DFT results

Task: estimate the r²SCAN ΔSCF result for an As–B defect pair (As_Si–B_Si) in 4H-CSi (4H polytype, charge 0, on the Si site with 4 C at 1.88 to 1.89 Å and the Si site with 4 C at 1.89 to 1.90 Å, atom: B with 4 C at 1.76 to 1.77 Å, part of the defect) (remark: such values missed their lab check, which had only other elements).
Answer: core-level B 1s binding-energy shift (relative to B on Si's site at charge -1) 0.46 eV, initial-state part of the B 1s shift (relative to B on Si's site at charge -1) 0.45 eV and final-state (screening) part of the B 1s shift (relative to B on Si's site at charge -1) 0.01 eV

Task: estimate the PBEsol ΔSCF on r²SCAN+rVV10 geometries result for a B atom (bonded to 3 F, and to As of the surface) of intact adsorbed BF3 on bare GaAs(110) (coverage 0.74 per nm²) (remark: not checked against measurements).
Answer: core-level B 1s binding-energy shift (relative to B bonded to 3 F in gaseous BF3) -4.68 eV

Task: estimate the r²SCAN ΔSCF on r²SCAN+rVV10 geometries result for a B atom (bonded to 4 H and B; 1.8 Å above the adsorbate-free surface's top heavy atom) of intact adsorbed B2H6 on fluorinated monoclinic HfO2(001), with 7.6 bridging F per nm² (coverage 0.95 per nm²) (remark: not checked against measurements; one of several forms of this termination; the surface is metastable, as it has a lower form; at best metastable, as a reacted form is lower).
Answer: core-level B 1s binding-energy shift (relative to B bonded to 4 H and B in gaseous B2H6) -0.35 eV, initial-state part of the B 1s shift (relative to B bonded to 4 H and B in gaseous B2H6) 1.09 eV and final-state (screening) part of the B 1s shift (relative to B bonded to 4 H and B in gaseous B2H6) -1.44 eV

Task: estimate the all-electron r²SCAN ΔSCF on r²SCAN+rVV10 geometries result for a B atom (bonded to 3 Br) of gaseous boron tribromide (BBr3) (isolated molecular species).
Answer: core-level B 1s binding-energy shift (relative to B bonded to 3 Cl in gaseous BCl3) -0.72 eV